Calculated properties

crystal  symmetry  system  method  remark  result
monoclinic ZrO2  P21/c  W on Zr's site, charge 0, spin 1, about C1 symmetry, nucleus: O with 1 W at 2.12 Å and 3 Zr at 2.15 to 2.26 Å, 2.12 Å from the atom with the most spin  DD-PBE0 on HSE06 geometries  -  ¹⁷O isotropic hyperfine coupling constant -0.33 MHz; ¹⁷O anisotropic HFCC A$_{aniso}$ (A∥ = A$_{iso}$ + 2A_aniso) -2.73 MHz; nuclear quadrupole coupling constant of ¹⁷O -1.98 MHz; spin density integrated over the atom's Voronoi cell 0.059 electrons
beta-Si$_3$N$_4$  -  Rh interstitial, charge +2, spin 1/2, about Ci symmetry, nucleus: Rh with 6 N at 2.29 to 2.49 Å, part of the defect and with the most spin  PBEsol on HSE06 geometries  -  spin density integrated over the atom's Voronoi cell 0.691 electrons
a-La$_2$O$_3$ on a-HfO$_2$  -  O atom (bonded to 4 La at 2.25 to 3.14 Å; 6.3 Å from the defect's centre; 4.9 Å into the amorphous La2O3 from the other interface) at an O vacancy (charge +1; spin moment 1 μB; 3.5 Å into the amorphous La2O3 from the interface) in a stack  PBEsol ΔSCF on HSE06 geometries  atoms' shifts narrowly missed their lab check; one small model of the interface  initial-state component of the O 1s CLS vs. the same atom in the defect-free cell 0.07 eV; O 1s ΔBE, final-state part (with defect minus without, same atom) 0.00 eV
amorphous In-Ga-Zn oxide (In:Ga:Zn = 2:1:3)  -  In atom (with a share of the trapped electrons; neighbours O at 2.08, 2.21, 2.22 and 2.32 Å; nearest metal Zn at 2.71 Å; 2.45 Å from the defect) at an O vacancy holding one H (charge -1; as H on metal; the missing O was bonded to 2 In and 1 Ga; nearest metals Ga at 2.0 Å, In at 2.4 Å, In at 2.4 Å, Zn at 3.1 Å and Ga at 3.1 Å)  r2SCAN  such values missed their lab check, which had only other elements; a learned potential made the glass; it may ionize in a larger cell; metals trap two of the electrons, and in HSE06 such forms are almost never as stable as charge +1; includes a lasting rearrangement of the glass  ¹¹⁵In quadrupolar coupling constant C_Q -158 MHz; EFG asymmetry parameter η 0.70
GaN(10$\bar{1}$0) (clean surface)  -  surface Ga atom (bonded to 3 N, and to Cl of the adsorbate; 0.1 Å below the adsorbate-free surface's top heavy atom; one of 2 alike) beside reacted Si2Cl6 (split into Cl4Si2 (on Ga and N) and 2 × Cl (on Ga)), at a coverage of 1.01/nm²  HSE06 ΔSCF on r²SCAN+rVV10 geometries  its lab check passed, but had no case like this; its calibration, in a metal, may not carry over; other products may be lower  Ga 2p3/2 core ionization energy (relative to the vacuum level of the surface with no adsorbate, calibrated using one experimental peak) 1122.86 eV
thermal ALD of W on W(110) using W(CH$_3$)$_6$ and H$_2$O$_2$  -  doses: 10 Pa for 2 s then 100 Pa for 10 s, with 5 s purges  a mean-field microkinetic model on r²SCAN+rVV10//rev-vdW-DF2 (worse than guessing on published processes)  this model missed its lab check; the model has no sink for the precursor's carbon, so any that stays limits growth; saturation is unsure, as dense layers rebuild the surface; self-limited growth, with solid W17O47 favoured  net W growth per cycle at 100 °C 2.2 atoms/nm²; net W growth per cycle at 200 °C 2.2 atoms/nm²
the reactant complex of the gas-phase ligand exchange WH2(O)F2 + AlH3 → WH3(O)F + AlH2F  -  singlet  r²SCAN-D4//ωB97X-D3(BJ)  not checked against measurements  H(298 K) − ΣH(free reactants, 298 K) -160.1 kJ/mol
hydroxylated monoclinic HfO2(-111), with 2.3 terminal OH, 2.3 bridging OH and 2.3 H2O per nm²  -  C atom (bonded to H, N and C; one of 2 alike) of intact adsorbed pyridine, coverage 0.76 per nm²  r²SCAN ΔSCF on r²SCAN+rVV10 geometries  its lab check passed, but had no case like this  C 1s core ionization energy (relative to the vacuum level of the surface with no adsorbate, calibrated using one experimental peak) 291.06 eV
rutile cell of 16 TiO$_2$ formula units in which 1 Mg and 1 W occupy Ti sites  -  minimum-energy configuration among those tried, full stress relaxation, space group 42, ideal-rutile a ≤ b  r²SCAN+rVV10  not checked against measurements  unit cell parameter a 4.597 angstrom; b lattice parameter 4.597 angstrom; c 2.958 angstrom; volume per f.u. 31.25 Å³; maximum deviation of the cell angles from 90° 0.2 °
a-GaZnO (Ga:Zn = 5:1)  -  O atom (bonded to 3 Ga at 1.81 to 1.98 Å), quenched structure 5, no defects  r²SCAN with semicore states  such values missed their lab check; a learned potential made the glass  C_Q(¹⁷O) 5.85 MHz
the reaction HI* → H* + I* on Mo(110) precovered with 1.7 C6H6 per nm²  -  1.75 nm² cell  harmonic transition-state theory on optB88-vdW//rev-vdW-DF2  the same calculation in rev-vdW-DF2 missed its lab check on clean surfaces' barriers  200 °C forward rate constant, log10(k/s⁻¹) 12.8; 300 °C forward rate constant, log10(k/s⁻¹) 12.8; 400 °C forward rate constant, log10(k/s⁻¹) 12.8; lg(k$_{rev}$/s⁻¹) at 300 °C, site-normalised, unit coverages -8.3
the reaction Si3H8* → SiH3SiHSiH3* + H* on Ni/Si-terminated NiSi(111) precovered with 2.6 PF3 per nm²  -  1.16 nm² cell  rev-vdW-DF2  this method missed its lab check on clean surfaces' barriers; any barrier to entering the layer is left out  energy of the activated complex relative to the reactant in the gas phase -0.27 eV
interstitial Zr in amorphous InGaZnO$_4$  -  q = +4, mean over supercells  r2SCAN  a learned potential made the glass  Bader charge of Zr at the start of migration 2.69 e; total spin magnetic moment at the initial NEB endpoint 0.0 μ_B; nearest-neighbour distance of Zr in the initial state of migration 1.99 angstrom; strain energy of the glass in the initial state of migration 7.44 eV
(111)-oriented TiN with one NH on every N site of the next growth layer  -  Si atom (in ClH2Si; bonded to 2 H and Cl, and to N of the surface) of the adsorbed product of the step N-H* + SiH2Cl2 → N-SiH2Cl* + HCl, at a coverage of 1.08/nm²  r²SCAN on r²SCAN+rVV10 geometries  an idealized termination; the product may have lower forms  net Bader charge of the silicon atom in the ground state 2.79 e; Q$_{Bader}$ of Si (final state, incl. core-hole charge) 2.13 e; adsorbate's uptake of Bader electrons in response to core ionisation (overstates the charge transfer) 0.70
tetragonal P42/nmc phase of HfO$_2$ in which lanthanum replaces 6.25% of the cations, filling consecutive cation planes normal to the polar phase's b axis one at a time, and 1.56% of the oxygen atoms are removed for charge balance  -  σ = 0, Hf$_{30}$La$_2$O$_{63}$ supercell  r²SCAN+rVV10  not checked against measurements; the tetragonal cell is distorted, and is tetragonal only on average  B$_H$ 221 GPa; G$_{VRH}$ 84 GPa
initially bare hexagonal La2O3(0001), after adsorbing 5.8 HCl per nm²  -  removal of one surface atom as H2O(g), 1.20 nm² cell  rev-vdW-DF2//r²SCAN+rVV10  not checked against measurements; a rebuilt layer, which a real surface needn't reach; an upper bound  energy required for removal at the least strongly held site found, any ligands being taken from the surface 1.28 eV
NbC  Fm$\bar{3}$m  interstitial vanadium diffusion  r2SCAN  not checked against measurements  migration barrier in all three dimensions 1.11 eV; solution energy at the highest saddle point, relative to bulk V 7.27 eV
zirconium adatom on the silicon-terminated (110) face of C49-phase ZrSi$_2$  -  lowest-energy displacement pattern found for the top atoms in the termination's own unit cell  PBEsol  the same calculation in r2SCAN missed its lab check on pure metals' adatoms; its lowest form is Si vacancy plus Zr on Si's site plus 2 × Si adatom; a lower path may exist; this form of the face wouldn't be stable in equilibrium  migration barrier parallel to [001] 1.36 eV; diffusion activation energy parallel to [001], including the defect formation energy, for the stoichiometric crystal at 300 °C 2.20 eV; E$_{TS}$ − E(unreconstructed defect) for migration along [001] 0.30 eV; migration barrier across [001] 2.98 eV; diffusion activation energy Q = E$_f$ + E$_m$ across [001], stoichiometric crystal at 300 °C 3.81 eV; E$_{TS}$ − E(lowest metastable state) on the migration path across [001] 1.92 eV
cubic In$_2$O$_3$  -  Ga at the In position paired with N at the O position, charge 0, spin 1/2, on the In site with 6 O at a mean 2.19 Å, about C1 symmetry, nucleus: Ga with 4 O at 1.97 to 2.25 Å and 1 N at 2.00 Å, part of the defect, 2.0 Å from the atom with the most spin  HSE06  the isotropic part lacks core polarization  A$_{iso}$(⁶⁹Ga) -120 MHz; ⁶⁹Ga anisotropic hyperfine parameter b (A∥ = a + 2b) -1.26 MHz
Ga$_2$O$_3$ in the amorphous state  -  Ga atom (bonded to 5 O; to 4 O without the defect; 2.80 Å from the defect) at interstitial H (charge -1; as a hydroxyl; nearest metals Ga at 2.3 Å, Ga at 2.5 Å, Ga at 2.7 Å, Ga at 2.8 Å and Ga at 3.0 Å)  LAK on r²SCAN geometries  such values missed their lab check; a learned potential made the glass; metals trap two of the electrons; includes a lasting rearrangement of the glass  ⁷¹Ga quadrupolar coupling constant C_Q -21.8 MHz
amorphous 10:1:1 indium-gallium-zinc oxide  -  pristine structure  HSE06 ΔSCF on r²SCAN geometries  such values missed their lab check; a learned potential made the glass  mean over 7 quenched samples of the change in the mean E$_B$(O 1s) − E$_B$(Ga 2p) relative to crystalline β-Ga$_2$O$_3$ -0.45 eV; Δ⟨E$_B$(O 1s) − E$_B$(Ga 2p)⟩ relative to crystalline β-Ga$_2$O$_3$, minimum of 7 quenched samples -0.54 eV; shift of the mean BE(O 1s) − BE(Ga 2p) versus crystalline β-Ga$_2$O$_3$, maximum over 7 quenched samples -0.32 eV; 1σ dispersion over 7 quenched configurations of the change in the site-averaged BE difference, O 1s minus Ga 2p 0.09 eV; ensemble-mean change over 7 quenched samples in the average O 1s minus In 3d binding-energy separation relative to crystalline In$_2$O$_3$ -0.10 eV; Δ⟨BE(O 1s) − BE(In 3d)⟩ vs crystalline In$_2$O$_3$, min over 7 quenched samples -0.18 eV
wurtzite AlN co-doped with In (8.33% of cation sites) and La (8.33% of cation sites)  -  0 GPa, one Al$_{40}$In$_4$La$_4$N$_{48}$ quasirandom supercell, spatially uniform +P to −P switching through P6_3/mmc  PBEsol  the same calculation in r2SCAN+rVV10 missed its lab check; real films switch at far lower fields  forward intrinsic coercive field (maximum-slope estimate from the switching path) 29.9 MV/cm; ideal coercive field from the steepest point of the switching energy profile, backward 29.2 MV/cm
isolated Sn adatom at a close-packed step edge of V(110)  -  -  r²SCAN+rVV10  this method missed its lab check on metal adatoms  E$_{ad}$ at the lower side of the step edge (isolated-atom reference, negative = stable) -4.961 eV
a bilayer of ZrSSe (Se-Zr-S from the bottom) on ZrSe2 in AbC AcB stacking  -  sites lettered from the bottom, anions in capitals, strained to a common lattice  r²SCAN+rVV10  not checked against measurements  interlayer distance between facing atomic planes 3.161 angstrom; ΔV (top vacuum − bottom vacuum) 148.0 mV; ω$_{shear}$ (rigid layers) 14.5 cm-1; rigid-layer breathing mode frequency 32.6 cm-1; areal density of electrons transferred from the bottom to the top layer -1.39 ×10¹² cm⁻²
Co  Fm$\bar{3}$m  pair of substitutional copper (replacing cobalt) and interstitial oxygen atoms, supercell size: 108 sites  r2SCAN  not checked against measurements; r2SCAN overstates cobalt's moment; only an order of magnitude, with no vibrational entropy  equilibrium log₁₀[c$_{pair}$/(c$_1$ c$_2$)] in dilute solution at 100 °C (c$_1$ and c$_2$ for unpaired atoms, all concentrations per host atom) 1.6; equilibrium log₁₀[c$_{pair}$/(c$_1$ c$_2$)] in dilute solution at 400 °C (c$_1$ and c$_2$ for unpaired atoms, all concentrations per host atom) 1.3
Au_4 on ML 1T-PtSe$_2$  -  lowest-energy structure lying parallel to the surface  r²SCAN+rVV10  -  min. d(Au–Au), intracluster 2.63 angstrom; d$_{min}$ to surface Se 2.52 angstrom; total Bader charge of the cluster -0.09 e; Hirshfeld-partitioned net spin moment on the supported cluster 0.0 μ_B; adhesion energy from a single-point free-cluster reference at the supported geometry (positive if bound) 2.38 eV
a-GaZnO (Ga:Zn = 1:2)  -  O atom (neighbours Zn at 1.96 Å (which has 4 O), Zn at 2.00 Å (4 O), Zn at 2.01 Å (4 O), Zn at 2.03 Å (5 O)), non-defective cell, melt-quench realization 7, spectrum broadened by 1 eV, photon energies calibrated using the experimental ZnO peak  LAK with a full core hole on r²SCAN geometries  not checked against measurements; a learned potential made the glass  O K-edge absorption cross section at the 1st of 4 peaks 1.05 Mb; O K-edge XANES peak height (absolute cross section, 2nd of 4 peaks) 0.94 Mb; oxygen K-edge X-ray absorption cross section at peak 3 of 4 0.49 Mb; O K-edge NEXAFS peak height (absolute cross section, 4th of 4 peaks) 0.54 Mb
single antimony adatom at an A-type step, with its square microfacet, on Re(0001)  -  -  RPBE  -  energy at the lower step edge relative to the terrace -0.993 eV
α-cristobalite SiO$_2$(101) surface with 4.9 single silanol groups per nm²  -  band of the symmetric C-H stretch of CH3 bonded to In (2 modes per cell) at the reacting site after the step Hf-O-H* + InMe3 → Hf-O-InMe2* + CH4 (earlier: HfCl4 binds at O-H and loses Cl as HCl, then H2O replaces the grafted group's Cl with OH, releasing HCl (three times)), lateral cell size 1.6 nm²  PBEsol  the product may have lower forms  mean bond length ⟨r⟩ of the stretching bonds 1.101 angstrom
Ru  P6$_3$/mmc  ordered alloy formed by replacing 1 out of every 16 Ru atoms with Si, electrically neutral P$\bar{6}$m2 cell of Ru$_{15}$Si, tensile test along [0001], fully relaxed apart from the imposed strain  PBEsol  -  true axial stress σ$_t$ under 12.5% tensile strain 38.2 GPa; true axial stress σ$_t$ under 13.8% tensile strain 37.6 GPa; true axial stress σ$_t$ under 15% tensile strain 36.4 GPa
nitrogen impurity at a Σ13 (510)/[001] symmetric tilt grain boundary in face-centered cubic copper  -  at interstitial sites, 3.07 atoms nm⁻² of solute  LAK + Landauer transport  the same calculation in r2SCAN missed its lab check on pure metals' clean boundaries; may not be converged  impurity-induced excess boundary resistance (resistance × area) 0.416 fΩ m²; Sharvin-corrected specific resistance 0.532 fΩ m²; R̄ 37.5 %; Landauer G/A 0.7046 ×10¹⁵ S/m²
the aqueous oxidation of the Si-H bond of Si(SiH3)3-H (a cluster model of silicon) by H2O2  -  2 further explicit waters, etchant at 1 mol/L, multistep oxidation  r²SCAN-D4/SMD//B3LYP-D4  this method missed its lab check; the change with temperature is unreliable  base-10 logarithm of the per-bond Eyring rate in s⁻¹ at 80 °C and an etchant concentration of 1 mol L⁻¹ -6.1